First-principles data

## Hf2S2SeTe (space group P3m1)
r2SCAN+D3(BJ) results
ΔH<sub>f</sub>: -1.6 eV/atom